{"formula": "monoclinic Sr2LuInTe4", "sg": "P2/m", "case": "at p = 2 GPa", "xc": "r2SCAN", "cell length a [Å]": 7.678, "unit-cell edge length b [Å]": 4.524, "unit-cell parameter c [Å]": 8.087, "density [g/cc]": 6.087, "avg. NN distance rNN [Å]": 3.129, "shortest In–X distance (X in the first shell) [Å]": 3.201}